First-principles data

Crystal	Symmetry	Case	Method	Remark	Result
tetragonal ZrCuSiAs	P4/nmm	r2SCAN lattice parameters and atomic positions	r2SCAN+SOC + Boltzmann transport with a constant mean free path	the same calculation in r2SCAN missed its lab check; a component's sign depends on the scattering that is assumed; so anisotropic that a polycrystal's value can lie far from the mean	ordinary weak-field Hall coefficient at 295 K (negative if electron-like) (field along a) -9.68 ×10⁻¹⁰ m³/C; ordinary weak-field Hall coefficient at 295 K (negative if electron-like) (field along c) -0.983 ×10⁻¹⁰ m³/C; ordinary weak-field Hall coefficient at 295 K (negative if electron-like) (averaged over directions) -6.78 ×10⁻¹⁰ m³/C
tetragonal (P42/nmc) Hf0.5Zr0.5O2 with Al on 12.5% of the cation sites and W on 6.25% of the cation sites	-	stress-free, one quasi-random Hf13Zr13Al4W2O64 cell	DFT-PBEsol	the same calculation in r2SCAN+rVV10 missed its lab check; the tetragonal cell is distorted, and is tetragonal only on average	mean static permittivity (at fixed strain) 31.9; lowest principal static permittivity (at fixed strain) 19.6; middle principal static permittivity (at fixed strain) 31.4; highest principal static permittivity (at fixed strain) 44.7
C₂H₆/Si(100)-p(2×2), clean surface with buckled dimers	-	associative (non-dissociative) adsorption at 0.85 nm⁻²	r2SCAN+rVV10	-	shortest nonbonded distance from adsorbate H to surface Si 2.68 Å; largest change in C-H bond length on adsorption 0.007 Å; largest change in C-C bond length on adsorption -0.001 Å
an isolated pair of neutral Sc and Sr atoms	-	lowest electronic state found, classical scattering by the repulsive part of the potential, by centre-of-mass energy	scalar-relativistic PBE0	not checked against measurements	momentum-transfer cross section (at 100 eV) 4.28 Å²; momentum-transfer cross section (at 300 eV) 2.54 Å²; momentum-transfer cross section (at 1000 eV) 1.28 Å²; momentum-transfer cross section (at 3000 eV) 0.615 Å²
gaseous zirconium tetraiodide (ZrI4)	-	Zr atom (bonded to 4 I), isolated molecule	r2SCAN ΔSCF on r2SCAN+rVV10 geometries	its lab check passed, but lacked some of these elements; its calibration, in a metal, may not carry over; less sure for a transition metal in a compound	core-level Zr 3d5/2 binding energy (from the vacuum level, calibrated to one measured line) 188.07 eV
pristine (001) facet of m-HfO₂	-	surface Hf atom (bonded to 5 O, and to Cl of the adsorbate; 0.8 Å below the adsorbate-free surface's top heavy atom; Hf-O 1.98 to 2.53 Å, Hf-adsorbate Cl 2.57 Å) beside reacted BCl3 (split into BCl2 (on Hf and O) and Cl (on Hf)), coverage = 0.95/nm2	r2SCAN ΔSCF on r2SCAN+rVV10 geometries	its lab check passed, but had no case like this; the surface is metastable, as it has a lower form; its calibration, in a metal, may not carry over; other products may be lower; less sure for a transition metal in a compound	core-level Hf 4f7/2 binding energy (from the vacuum level of the adsorbate-free surface, calibrated to one measured line) 21.99 eV
OH adsorbed on bare Si0.5Ge0.5(100), with buckled dimers (p(2×2))	-	coverage 0.82 per nm², intact	ωB97M-V//r2SCAN+rVV10	the same calculation in r2SCAN+rVV10 missed its lab check; one random arrangement of the alloy	adsorption energy (negative if bound) -4.45 eV
reaction Cu(dmap)2* → Cu(CH3N(CH3)CH2C(CH3)O)(dmap)* + H* on Al-terminated θ-CuAl2(001) precovered with 3.8 CH3 per nm²	-	1.83 nm² cell, dmap: 1-dimethylamino-2-propoxide	optB88-vdW//rev-vdW-DF2	the same calculation in rev-vdW-DF2 missed its lab check on clean surfaces' barriers; the surface itself rearranges; the layer rearranges into a higher form than its reference, and a lower one may exist; the barrier may be too high, as the path starts above the reactants' lowest state; the search may have missed a lower arrangement of the layer	activation barrier from the adsorbed reactant 1.67 eV
clean Ru(0001) surface	-	reaction HfCp(OMe)3 → C8H13HfO3* + H* (by C-H scission; HfCp(OMe)3 = (cyclopentadienyl)trimethoxohafnium) at a full inhibitor layer of butanethiol (bound by BuSH → C4H9S* + ½ H2; 5.7 per nm²), less one molecule per cell,, supercell area of 1.57 nm²	r2SCAN+rVV10	an unconfirmed saddle	reacting C-H distance at the transition state 1.60 Å; reacting H-Ru distance at the transition state 2.12 Å; reacting C-Ru distance at the transition state 2.37 Å
gaseous BH3(OH2)	-	name: aquatrihydridoboron	binary-encounter-Bethe (BEB) theory on Hartree-Fock orbitals with an ωB97M-V threshold	not checked against measurements	electron-impact ionization rate coefficient (Maxwellian electrons, kT = 2 eV) 1.1e-16 m³/s; electron-impact ionization rate coefficient (Maxwellian electrons, kT = 3 eV) 1e-15 m³/s; electron-impact ionization rate coefficient (Maxwellian electrons, kT = 5 eV) 7.1e-15 m³/s; electron-impact ionization rate coefficient (Maxwellian electrons, kT = 10 eV) 3.8e-14 m³/s
Cl/Cu(100) with 15.8 Cl atoms nm⁻² adsorbed on the originally clean surface	-	removal of one surface atom as CuCl2(g), cell area 1.01 nm²	r2SCAN+rVV10	not checked against measurements; a rebuilt layer, which a real surface needn't reach; an upper bound	removal energy (at the easiest site found, with any ligands taken from the surface) 2.20 eV
gas-phase reaction InMe2(tBu) → InMe2 + tBu	-	-	PBE0-D3(BJ)	not checked against measurements	bond dissociation enthalpy at 298 K 197.2 kJ/mol; reaction entropy at 298 K and 1 bar 174 J/(mol K)
gaseous HfCp2(OMe)	-	name: bis(cyclopentadienyl)(methoxo)hafnium	ωB97M-V//ωB97X-D3(BJ)	not checked against measurements; more diffuse functions might bind the anion more; the ion is at best metastable	adiabatic electron affinity -0.05 eV; anion vertical detachment energy 0.03 eV
CH3N(CH2)NH2 adsorbed on Co(0001)	-	-	r2SCAN+rVV10//rev-vdW-DF2	the same calculation in rev-vdW-DF2 missed its lab check	formation energy (against CH4(g), NH3(g) and H2(g)) 2.74 eV
GaAs	-	defect pair of Ti substituting for Ga and a Ga vacancy defect, in the lowest-energy configuration along its migration path	DFT-r2SCAN	a rival form or path lies close; this method missed its lab check	relaxation volume (charge -2, Fermi level at the valence band top) -9.4 Å³; relaxation volume (charge -2, Fermi level at the conduction band bottom) -44.9 Å³
hydroxylated monoclinic ZrO2(-111), with 4.5 bridging OH per nm², carrying the product of O-H* + RuCp2 → O-Ru(C5H5)* + CpH	-	reaction Ru(C5H5)* + H2 → RuH(C5H5)* + H* (with that H on an atom that held the fragment), 10 Pa gas pressure, 1.33 nm² cell	transition-state theory on HSE06-D3(BJ)//r2SCAN+rVV10	not checked against measurements; a lower path may exist; the precursor's own reaction is doubtful	Arrhenius activation energy of the reaction from the adsorbed state (250 °C) 0.82 eV; log10 of the rate constant of the reaction from the adsorbed state in s⁻¹ (250 °C) 3.4; log10 of the reverse rate constant in s⁻¹ (250 °C) -0.1; log10 of the forward rate per site in s⁻¹, ignoring the reverse reaction (250 °C) -5.0
charge-compensated Er-doped tetragonal HfO₂ (P42/nmc) with Er on 12.5% of cation sites and vacancies on 3.12% of O sites	-	zero external stress, random alloy modelled by one Hf₂₈Er₄O₆₂ SQS	DFT-PBEsol	not checked against measurements; the tetragonal cell is distorted, and is tetragonal only on average	shortest edge of the pseudocubic cell 5.096 Å; middle edge of the pseudocubic cell 5.098 Å; longest edge of the pseudocubic cell 5.122 Å
AlCl₃ on clean anatase TiO₂(101)	-	associative (non-dissociative) adsorption at 0.86 nm⁻²	r2SCAN+rVV10	-	shortest bond from adsorbate Cl to surface Ti 2.68 Å; shortest bond from adsorbate Al to surface O 1.77 Å; largest change in Al-Cl bond length on adsorption 0.122 Å
the gas-phase reaction Mo(NMe2)6 + NH3 → Mo(NH2)(NMe2)5 + HNMe2	-	-	r2SCAN-D4//PBE0-D3(BJ)	not checked against measurements; the barrier from the reactants' complex may be much higher	activation enthalpy at 298 K (one step, from separated reactants) 245.5 kJ/mol
HfO₂/SiO₂ on strained Si₀.₇₅Ge₀.₂₅(001) lattice-matched in plane to Si	-	O atom (bonded to 2 Si at 1.61 to 1.64 Å with an angle of 139°; 3.5 Å from the defect's centre; 0.8 Å into the amorphous SiO2 from the Si0.75Ge0.25/SiO2 interface at the channel's lower face) at a Si dangling bond (backed by two Ge and one Si) (charge 0; spin moment 1 μB; 0.6 Å into the Si0.75Ge0.25 from the Si0.75Ge0.25/SiO2 interface at the channel's lower face) in a stack	DFT-HSE06	one small model of the interface; the alloy is an ordered stand-in	intrinsic-atomic-orbital (IAO) charge of O (ground state) -0.90 e
β-Si₃N₄(0001) surface with 6.0 NH₂ and 6.0 NH groups per nm²	-	F atom (in F4H3MoN2; bonded to Mo; accepting an H bond from N) of the adsorbed product of the step N-MoF5* + N2H4 → N-MoF4(NHNH2)* + HF (earlier: MoF6 binds at N-H and loses F as HF), coverage = 0.67/nm2	r2SCAN ΔSCF on r2SCAN+rVV10 geometries	its lab check passed, but had no case like this; the product may have lower forms	core-level F 1s binding energy (from the vacuum level of the adsorbate-free surface, calibrated to one measured line) 687.12 eV
InGaZnO₄ with an amorphous structure	-	O atom (of those within 4 Å) whose 1s level changes most at an O vacancy (charge 0)	r2SCAN ΔSCF	not checked against measurements; a learned potential made the glass; some sites may ionize in a larger cell; some sites include a lasting rearrangement of the glass	core-level O 1s binding-energy shift (relative to its element's mean in the defect-free film, mean over the 6 sites where it's bonded to 2 In and 1 Ga) -0.38 eV; core-level O 1s binding-energy shift (relative to its element's mean in the defect-free film, mean over the 8 sites where it's bonded to 2 In, 1 Ga and 1 Zn) 0.24 eV; core-level O 1s binding-energy shift (relative to its element's mean in the defect-free film, mean over the 3 sites where it's bonded to 2 In and 2 Zn) -0.53 eV; core-level O 1s binding-energy shift (relative to its element's mean in the defect-free film, mean over the 3 sites where it's bonded to 3 In and 1 Ga) -0.33 eV; core-level O 1s binding-energy shift (relative to its element's mean in the defect-free film, mean over the 4 sites where it's bonded to 1 In and 2 Ga) -0.12 eV; core-level O 1s binding-energy shift (relative to its element's mean in the defect-free film, mean over the 7 sites where it's bonded to 1 In, 1 Ga and 1 Zn) -0.06 eV
Sb⁻ formation from gaseous Sb(NH₂) by electron attachment with loss of neutral NH₂	-	-	ωB97M-V//ωB97X-D3(BJ)	not checked against measurements; a ground state's spin is unsure	thermochemical threshold energy at 0 K 1.32 eV
α-cristobalite SiO2(101) with 4.9 Si-CH3 per nm²	-	C atom (in C4F6; bonded to F and 2 C, and to Si of the surface) of reacted hexafluorobutadiene (turned into C5H3F6 (with CH3 from the slab, on Si)), coverage 0.61 per nm²	HSE06 ΔSCF on r2SCAN+rVV10 geometries	its lab check passed, but had no case like this; other products may be lower	core-level C 1s binding energy (from the vacuum level of the adsorbate-free surface, calibrated to one measured line) 292.51 eV
isolated neutral N–Ni atom pair	-	lowest state found, classical two-body scattering using the repulsive portion of V(R), COM collision energy	scalar-relativistic LDA	not checked against measurements	momentum-transfer cross section (at 100 eV) 1.86 Å²; momentum-transfer cross section (at 300 eV) 1.10 Å²; momentum-transfer cross section (at 1000 eV) 0.555 Å²; momentum-transfer cross section (at 3000 eV) 0.236 Å²
the gas-phase abstraction SiCl4 + CH3 → SiCl3 + CH3Cl	-	-	PBE0-D3(BJ)//ωB97X-D3(BJ)	-	reaction enthalpy at 298 K 95.6 kJ/mol
originally adsorbate-free Ge(100) with buckled dimer rows in p(2×2) order, with 12.5 Br nm⁻² added by adsorption	-	cell area 1.28 nm²	HSE06//r2SCAN+rVV10	a rebuilt layer, which a real surface needn't reach; r2SCAN+rVV10 missed its lab check on level shifts	highest occupied level of the slab (relative to vacuum) -6.65 eV; lowest unoccupied level of the slab (relative to vacuum) -4.96 eV
isolated neutral Al–Ni atom pair	-	most stable electronic state found within the spin-unrestricted approach	scalar-relativistic r2SCAN	-	net number of unpaired spins (0.5 Å apart) 3; net number of unpaired spins (0.6 Å apart) 3; net number of unpaired spins (0.7 Å apart) 3; net number of unpaired spins (0.8 Å apart) 3; net number of unpaired spins (1 Å apart) 1; net number of unpaired spins (1.1 Å apart) 1
isolated neutral Ca–Pd atom pair	-	lowest-lying state found, measured from the free-atom dissociation limit	scalar-relativistic r2SCAN	not checked against measurements	interaction energy (0.6 Å apart) 928.7 eV; interaction energy (0.7 Å apart) 536.8 eV; interaction energy (0.8 Å apart) 310.2 eV; interaction energy (0.9 Å apart) 185.0 eV; interaction energy (1 Å apart) 113.7 eV; interaction energy (1.1 Å apart) 70.88 eV
polar orthorhombic (Pca21) Hf0.5Zr0.5O2 with La on 6.25% of the cation sites, Ga on 6.25% of the cation sites and compensating vacancies on 3.12% of the O sites	-	stress-free, one quasi-random Hf14Zr14La2Ga2O62 cell, lowest unconstrained path found for polarization reversal in 32 formula units	HSE06 on r2SCAN+rVV10 geometries	-	computed band gap (at the transition state) 5.14 eV
bond scission in SiICH₃* yielding SiCH₃* + I* on hexagonal MoSi₂(101̄1) terminated by Si atoms	-	-	harmonic transition-state theory on r2SCAN+rVV10//rev-vdW-DF2	the same calculation in rev-vdW-DF2 missed its lab check on barriers; the surface itself rearranges	log10 of the backward rate constant in s⁻¹ (300 °C, per site at unit coverages) 3.8
lone Bi atom on free-standing graphene with a N–O alternately co-doped double vacancy (4 rim atoms substituted)	-	-	r2SCAN+rVV10	this method missed its lab check; may not be converged	binding energy (at its deepest site, against the free atom, positive if bound) 0.36 eV; energy relative to bulk Bi (at its deepest site) 2.19 eV; energy relative to an adatom on the pristine sheet (at its deepest site) -0.18 eV